First-principles data

compound & method & remark & thermodynamic threshold (T = 0 K) [eV] \\
\hline
gas-phase dissociative ionization e⁻ + PH2(OSiMe3) → PH(OSiMe3)⁺ + H + 2 e⁻ & PBE0-D3(BJ)//ωB97X-D3(BJ) & not checked against measurements & 10.64 \\
the gas-phase dissociative electron attachment e⁻ + FeCl2(CO)4 → FeCl(CO)4⁻ + Cl & r2SCAN-D4//ωB97X-D3(BJ) & not checked against measurements; the double hybrid and the other functionals disagree & -0.51 \\